gas-phase reaction ScCp2Cl → ScCp2 + Cl by a collision-limit estimate on ωB97M-V//PBE0-D3(BJ) (remark: not checked against measurements) -> log10 of an upper bound on the high-pressure rate constant in s⁻¹ at 200 °C -36.2, log10 of an upper bound on the high-pressure rate constant in s⁻¹ at 300 °C -27.0, log10 of an upper bound on the high-pressure rate constant in s⁻¹ at 400 °C -20.5
β-Ga₂O₃, Ti_Ga, octahedral Ga site, charge +1, no free-carrier scattering, 1e20 defects/cm³ by HSE06 (partly with r2SCAN force constants) + T-matrix and Boltzmann transport (remark: the same calculation in r2SCAN missed its lab check on dopants that give free carriers; the change in the bonds probably reaches beyond the atoms calculated) -> average phonon-defect scattering rate at 1.5 THz due to the mass difference only 0.040 ns⁻¹, average phonon-defect scattering rate at 2 THz due to the mass difference only 0.15 ns⁻¹, average phonon-defect scattering rate at 3 THz due to the mass difference only 0.73 ns⁻¹, average phonon-defect scattering rate at 4 THz due to the mass difference only 5.5 ns⁻¹, average phonon-defect scattering rate at 6 THz due to the mass difference only 13 ns⁻¹
freestanding Hf₀.₅Zr₀.₅O₂ membrane with (001) faces and 12 cation layers, derived from the polar oIII polymorph (Pca2_1), polar axis c, Hf and Zr in alternate planes, with 2 H2O taken up on each face and 1 × (H⁺ taken off on the positive face and H⁺ added on the negative face) per 26 Å² cell by r2SCAN on r2SCAN+rVV10 geometries (remark: not checked against measurements) -> surface energy γ (mean of both faces, relative to the crystal and free H2O at 0 K) -0.2 J/m², energy measured from the monoclinic (P21/c) bulk and a reservoir of free H₂O at 0 K 24.3 meV per cation, energy of the uncleaved crystal above the bulk monoclinic phase (space group P21/c) 55.3 meV per cation
reaction Al(EtCp)Cl* → Al(EtCp)* + Cl* on Al/Co-terminated CoAl(110) by RPBE//rev-vdW-DF2 (remark: the barrier may be too low, as DFT didn't follow the whole path) -> energy barrier for the surface reaction from the adsorbed initial state 1.20 eV
isolated Ne⁰–La⁰ atom pair, lowest electronic state found, relative to the separate atoms by scalar-relativistic LDA (remark: not checked against measurements) -> interatomic potential energy U(r) at r = 3 Å -0.008 eV
O vacancy binding two H atoms in amorphous In-Zn-O (In:Zn = 1:2), mean over sites by HSE06 (relaxed in HSE06) + transition-state theory with r2SCAN prefactors (remark: a learned potential made the glass; not checked against measurements; a larger cell would probably lower r2SCAN's barrier at some sites) -> log10 hop frequency per second over the lowest barrier taking two H bonded to metals to H₂, charge 0, 100 °C -2.2, log10 hop frequency per second over the lowest barrier taking two H bonded to metals to H₂, charge 0, 250 °C 2.2, log10 hop frequency per second over the lowest barrier taking two H bonded to metals to H₂, charge 0, 400 °C 4.7
clean Mo(110) surface, reaction MoO2Cl2 → MoO2Cl* + Cl* at a full inhibitor layer of trimethoxy(propyl)silane (bound by Si(nPr)(OMe)3 → SiC5H13O2* + CH2O* + ½ H2; 2.0 per nm²), less one molecule per cell,, 1.54 nm² cell, gas at 10 Pa by transition-state theory on rev-vdW-DF2//r2SCAN+rVV10 (remark: not checked against measurements; an unconfirmed saddle; the product can fall back, so it assumes a further step that takes 1 s; with estimated vibrations) -> common logarithm of the net per-site reaction rate in s⁻¹ at 250 °C, competition from other reactions ignored 1.9, common logarithm of the net per-site reaction rate in s⁻¹ at 400 °C, competition from other reactions ignored 1.5, common logarithm of the net per-site reaction rate in s⁻¹ at 550 °C, competition from other reactions ignored 1.2
hexagonal close-packed Ru, V_Ru-Sn_Ru associate, in the lowest form on its migration path by DFT (PBEsol) (remark: a rival form or path lies close; this method missed its lab check) -> algebraically smallest eigenvalue of Pij, the elastic dipole tensor (positive if the crystal expands) 1.5 eV, middle principal value of the elastic dipole tensor Pij (positive = expands the crystal) 1.7 eV, largest eigenvalue of the defect force-dipole tensor (positive when the defect expands the lattice) 7.4 eV
electron-induced loss of a singly charged fluorine cation from gas-phase PFBr leaving neutral PBr and 2 free electrons by ωB97M-V//ωB97X-D3(BJ) (remark: not checked against measurements) -> reaction threshold energy from thermochemistry at 0 K 22.30 eV
amorphous In-Ga oxide (In:Ga = 1:1), O vacancy (charge +1; the missing O was bonded to 3 In; nearest metals In at 2.0 Å, In at 2.0 Å, In at 2.4 Å, Ga at 3.2 Å and In at 3.5 Å) by hybrid DFT (HSE06) (remark: not checked against measurements; a learned potential made the glass) -> E(q) − [E(q+1) + E(q−1)]/2 (positive means charge state q is never stable) 0.70 eV
layered hexagonal Al₀.₆₇Sc₀.₃₃N co-doped with 4.17 cat% Ca and 4.17 cat% Si, held flat, stress-free, one quasi-random Al28Sc16Si2Ca2N48 cell by r2SCAN+rVV10 (remark: not checked against measurements) -> E − Ewz 85.2 meV per formula unit
polar orthorhombic (Pca21) ZrO2 with In on 6.25% of the cation sites and Ta on 6.25% of the cation sites, stress-free, one quasi-random Zr28In2Ta2O64 cell, uniform polarization reversal through the tetragonal structure by DFT (PBEsol) (remark: the same calculation in r2SCAN+rVV10 missed its lab check; real films switch at far lower fields) -> intrinsic coercive field for forward switching, from the steepest slope of the energy path 9.9 MV/cm, intrinsic switching field from the maximum slope of the energy path, backward 11.6 MV/cm
H interstitial in low-density amorphous InGaZnO₄ (4.75 g/cm³), charge -1, as a hydroxyl whose O is bonded to Zn at 2.12 Å, In at 2.18 Å, In at 2.32 Å, with the next O 2.21 Å from H by DFT (r2SCAN) (remark: a learned potential made the glass; this method's wavenumbers just missed their lab check) -> calculated harmonic O-H stretch frequency 3718 1/cm, d(O–H) 0.967 angstrom, Bader atomic charge of H 0.57 e
hydroxylated monoclinic HfO2(-111), with 2.3 terminal OH and 2.3 bridging OH per nm², band of the skeletal bend at W bonded to five F and two O (mixed with the Hf-F stretch of F bonded to Hf and W; skeletal bend at Hf bonded to F and six O; the 2nd highest in wavenumber of 3 such; 3 modes per cell) at the reacting site after the step O-H* + WF6 → O-WF5* + HF, 1.3 nm² cell by r2SCAN+rVV10 (remark: not checked against measurements; the product may have lower forms; less sure, as it couples to atoms that were held) -> IIR per cell (E ⊥ surface) 6.4 km/mol
reaction C2H4* → 2 CH2* on Al-terminated θ-CuAl2(001) by harmonic transition-state theory on r2SCAN+rVV10//rev-vdW-DF2 (remark: the same calculation in rev-vdW-DF2 missed its lab check on barriers; the surface itself rearranges) -> base-10 logarithm of the forward reaction rate constant in s⁻¹ at 200 °C -6.3, base-10 logarithm of the forward reaction rate constant in s⁻¹ at 300 °C -2.9, base-10 logarithm of the forward reaction rate constant in s⁻¹ at 400 °C -0.4, log10 of the reverse rate constant in s⁻¹ at 300 °C, per site at unit coverages -11.0, log10 of the probability of reaction per surface impingement from the gas at 300 °C -7.3
gaseous NbF4(NiPr2) by PBE0-D3(BJ) -> closest Nb-F separation between the central atom and its ligands 1.865 angstrom, longest niobium-fluorine distance from centre to ligand 1.889 angstrom, Nb-L bond length (L bound through N) 1.905 angstrom, IAO partial charge of the central Nb atom 2.00 e, QTAIM charge on the central Nb 2.94 e
freestanding ZrO₂ membrane with (101) faces and 8 cation layers, derived from the polar oIII polymorph (Pca2_1), polar axis c, with 1 × (O replaced by 2 F) on each face per 37 Å² cell, faces named by its polarization as cut by r2SCAN+rVV10 (remark: not checked against measurements; the film left that phase as it relaxed, and what it became depends on the search) -> effective coordination number CN_eff for cation plane 1, starting from the surface with positive polarization charge 5.8, effective coordination number CN_eff for cation plane 2, starting from the surface with positive polarization charge 6.4, effective coordination number CN_eff for cation plane 3, starting from the surface with positive polarization charge 6.7, effective coordination number CN_eff for cation plane 4, starting from the surface with positive polarization charge 6.7, effective coordination number CN_eff for cation plane 5, starting from the surface with positive polarization charge 6.7, effective coordination number CN_eff for cation plane 6, starting from the surface with positive polarization charge 6.7
the aqueous cleavage of the Si-O bond of Si(OH)2-O in the ring Si(OH)2O(SiH2O)4 (a cluster model of SiO2) by H3PO4, 3 further explicit waters, etchant at 1 mol/L, associative path by ωB97M-V/C-PCM//B3LYP-D4 (remark: this method missed its lab check; the change with temperature is unreliable) -> per-bond log10 TST rate (rate in s⁻¹) for 1 M etchant at T = 80 °C 1.8, per-bond log10 TST rate (rate in s⁻¹) for 1 M etchant at T = 160 °C 1.8
gas-phase reaction YCl2(hmds) → YCl2 + hmds, hmds: bis(trimethylsilyl)amido by ωB97M(2)//PBE0-D3(BJ) (remark: not checked against measurements) -> bond dissociation enthalpy (BDE) at 298 K 501.6 kJ/mol
gas-phase reaction Al(OEt)3 → Al(OH)(OEt)2 + C2H4 by transition-state theory on CCSD(T)//PBE0-D3(BJ) (remark: not checked against measurements) -> log10[k∞(200 °C)/s⁻¹] -15.9, log10[k∞(300 °C)/s⁻¹] -10.6, log10[k∞(400 °C)/s⁻¹] -6.9
heavily doped β-Ga₂O₃ (C2/m) in which Ta occupies 2.5% of the Ga positions (N_Ta = 9.5×10²⁰ cm⁻³), periodic array of neutral dopants, site beside 6 O, at the undoped r2SCAN lattice, no spin-orbit coupling by DFT (r2SCAN) (remark: not checked against measurements; one dopant per cell can't show mixed charge states) -> free electrons per dopant 1
WH₅ → WH₄ + H (gas phase) by r2SCAN-D4//ωB97X-D3(BJ) (remark: not checked against measurements) -> bond cleavage energy at 0 K 2.33 eV
Al₇BN₈ (space group Cm, no. 8), Mo_Al, an ordered alloy, on the 4b site with 4 N neighbours at a mean 1.90 Å by DD-RSH-CAM -> shortest Mo–N separation, defect charge +3 1.77 angstrom, Mo off-site displacement, q = +3 0.16 angstrom, shortest Mo–N separation, defect charge +2 1.80 angstrom, Mo off-site displacement, q = +2 0.14 angstrom, shortest Mo–N separation, defect charge +1 1.92 angstrom, Mo off-site displacement, q = +1 0.16 angstrom
Si-Si cleavage reaction between F⁻(aq) and the Si(SiH₃)(OH)₂-SiH₃ cluster model of silicon, 3 further explicit waters, etchant at 1 mol/L, associative path by ωB97M-V/C-PCM//B3LYP-D4 (remark: this method missed its lab check) -> G_rel of the reactant complex (RC) at 25 °C, with the infinitely separated reactants set to zero 10.8 kJ/mol, activation free energy from the separated reactants to the first transition state (Si–F bond formation) at 25 °C 36.6 kJ/mol, Gibbs free energy at 25 °C of adduct intermediate Int1 referenced to the infinitely separated reactants 21.6 kJ/mol, free energy of the Si–Si cleavage transition state TS2 at 25 °C relative to the reactants at infinite separation 31.2 kJ/mol, relative Gibbs energy ΔG of INT2 (bond cleaved, incoming group bound to the central atom, 25 °C, separated reactants as zero) 11.2 kJ/mol, G(TS3, H transfer) − G(isolated reactants) at 25 °C 14.0 kJ/mol
alpha-quartz SiO2 (space group P3221), Mg on Si's site next to N on O's site, charge +1, C1 symmetry, local vibrational mode: the only one, mainly a stretch of O-N by DFT (r2SCAN) (remark: its lab check passed, but had no case like this) -> Δω_harm (¹⁴N → ¹⁵N at the defect N) -26.7 1/cm, ¹⁶O → ¹⁸O isotope shift of the harmonic frequency for an O atom 1.26 Å from the defect N atom -35.1 1/cm
an N vacancy near the interface of Si2N2O on Si(001), 3.2 Å into the amorphous Si2N2O from interface 2, at a site bonded to 3 Si by TASK (remark: one site in one model; the same calculation in HSE06 missed its lab check) -> effective correlation energy U for defect charge q = 0 -0.57 eV
the reaction CF4* → CF3* + F* on Cu(111) by optB88-vdW//rev-vdW-DF2 (remark: the same calculation in rev-vdW-DF2 missed its lab check) -> energy barrier for the surface reaction from the adsorbed initial state 1.74 eV, transition-state energy referenced to the vapour-phase reactant 1.54 eV
V_O defect in amorphous In-Ga oxide, In/Ga = 1/5, 180-atom sample no. 8, Fermi level at the conduction band minimum, against ½O2 by HSE06 (relaxed in HSE06) (remark: a learned potential made the glass; not checked against measurements) -> ΔEf(min) + ΔEm(long-range) for charge state +2 4.23 eV
clean W(110) surface, intact adsorbed HCOOH, coverage 0.88 per nm² by r2SCAN on r2SCAN+rVV10 geometries -> adsorbate-modified work function 4.38 eV
CaTiO₃ perovskite with 2 Ta on Ti sites and 1 calcium vacancy per 8 f.u., lowest arrangement found, stress-free, space group P1 by r2SCAN+rVV10 (remark: not checked against measurements) -> mean bond distance around Ca 2.465 angstrom, d_min of Ca bonds 2.322 angstrom, CN_eff(Ca) 7.7, Δr_max(Ca) from the ideal site 0.36 angstrom, mean bond distance around Ta 1.976 angstrom, d_min of Ta bonds 1.909 angstrom
the aqueous conversion of [Ta(C2H4NO2)(OH)4] (distorted octahedral, singlet, ligand bound by 1 O on N and 1 carbonyl O, protonated at amide N) to [Ta(C2H4NO2)(OH)4(H2O)] (pentagonal bipyramidal, singlet, ligand bound by 1 O on N and 1 carbonyl O, protonated at amide N), balanced by liquid water; ligand, in any protonation state: acetohydroxamate by r2SCAN-D4/SMD//B3LYP-D4 with no outer waters (remark: not checked against measurements) -> standard-state Gibbs free energy change (25 °C) 21.1 kJ/mol
c-Si, Ni_Si, net spin 1 μB at charge -1 and 2 μB at charge -2 by DFT (r2SCAN) (remark: the spin is unsure; one charge would lose its carrier to a band) -> configuration-coordinate difference ΔQ between the q = -1 and q = -2 equilibrium geometries 1.41 amu^½ Å, maximum ionic displacement between the -1 and -2 charge states 0.08 angstrom